First-principles data

Q: What does r²SCAN+U give for Cu4Co3AlO8 (space group R-3m, rhombohedral)?
A: The shear modulus is 76 GPa and the Young's modulus is 203 GPa.